Crystal  System  Method  Remark  Highest occupied level relative to that of the wurtzite phase, aligned at the anions [eV]  Conduction-band offset relative to the wurtzite phase, aligned at the anions [eV]
Ca-Sn codoped zincblende AlN with 8.33% and 8.33% of the cations replaced, respectively  stress-free, one quasi-random Al40Ca4Sn4N48 cell  HSE06 on r2SCAN+rVV10 geometries  not checked against measurements  0.10  -0.12
cubic rocksalt (B1) GaN with lithium and phosphorus substituting 8.33% and 8.33% of the cations, respectively  stress-free, one quasi-random Ga40Li4P4N48 cell  HSE06 on r2SCAN+rVV10 geometries  not checked against measurements  -0.44  0.26
sphalerite-type ZnS with Ca occupying 8.33% of the cation sublattice  stress-free, one quasi-random Zn44Ca4S48 cell  HSE06 on r2SCAN+rVV10 geometries  not checked against measurements  0.00  -0.06
cubic rocksalt (B1) AlN with magnesium and molybdenum substituting 6.25% and 2.08% of the cations, respectively  stress-free, one quasi-random Al44Mg3MoN48 cell  HSE06 on r2SCAN+rVV10 geometries  not checked against measurements  0.61  -0.03